Calculated properties

monoclinic hafnium oxide, Zr at the Hf position neighboring Ba at the Hf position, charge -1, spin 1/2, about C1 symmetry, nucleus: Hf with 7 O at 2.00 to 2.74 Å, 2.74 Å from the atom with the most spin by HSE (remark: this charge is never the stable one; the isotropic part lacks core polarization) -> isotropic ¹⁷⁷Hf hyperfine coupling a -15.5 MHz, axial ¹⁷⁷Hf hyperfine coupling b (A∥ = a + 2b) 0.34 MHz